According to r2SCAN+rVV10, FeSc7Br12 [R-3, rhombohedral] has a magnetic moment per atom of 0.00 μ_B/atom.
At the r²SCAN level, La6CoIrSn2 [C2/m, monoclinic] shows a magnetic moment per atom of 0.00 μ_B/atom.
At the r2SCAN+rVV10 level, Cu2ScSb2O4Se2 [I4/mmm, tetragonal] shows a magnetic moment per atom of 0.00 μ_B/atom.
According to r2SCAN+U, CsPuCl5 [Immm] has a magnetic moment per atom of 0.57 μ_B/atom.